Formula  Symmetry  lab value  Theory  Static permittivity
Rh2O3(II)-type Fe2O3  Pbcn  Fe2O3 (hematite, R-3c): static permittivity 25 (mineral)  r2SCAN+U, with HSE06's ε∞  25.3
Ca₃Na₅Sb₂O₁₀  P1, No. 1  -  r2SCAN+U  13.2
Mg3Si9B36C  R3m  -  DFT (r2SCAN)  20.3
Ca₃Si₉B₃₆C  R3m, No. 160  -  DFT (r2SCAN)  10.7
Ba3NiO4  R3c  -  r2SCAN, with HSE06's ε∞  20.9
Ga₃ZnON₃  P1, No. 1  -  DFT (r2SCAN)  10.1
MgSr₂Sb₂  Cmc2₁, No. 36  -  HSEsol  14.2
rocksalt BaO  Fm3̄m, No. 225  static permittivity 34 (298 K)  DFT (r2SCAN)  59.3
Y2CrO6  I-42m  -  r2SCAN+U  12.5
calcite-type GaBO₃  -  -  r2SCANh  9.7
ZnSr₂SbP  Cmc2₁, No. 36  -  DFT (r2SCAN)  16.0
Ga₂GeTe  I4̄2d, No. 122  -  DFT (r2SCAN)  16.5